r2SCAN run on LaCuSnS3 (Ama2) finished: directionally averaged hole effective mass (harmonic mean) = 0.769 mₑ
PBEsol run on Mg2HgO3 (I4/mmm) finished: formation energy per atom = -1.78 eV/atom
r2SCAN run on K3PbSe3 (C2/m) finished: effective mass of electrons = 0.54 mₑ
PBEsol run on Ti3Nb3Al2C4 (P-3m1) finished: average volume per atom = 12.8 Å³ per atom